Computed values

We ran r²SCAN on spinel MgRh2O4 in Fd-3m and found that its shear elastic modulus is 57.6 GPa, its tensile modulus is 157 GPa, its ν is 0.36, its ρ is 6.26 g/cc, its bulk modulus of elasticity is 188 GPa and its universal anisotropy index A^U is 0.24. We ran r²SCAN on La2Ni4AgAs3 in P-4m2 and found that its bulk resistivity times mean free path along the axis where the product is largest is 55.5 ×10⁻¹⁶ Ω m².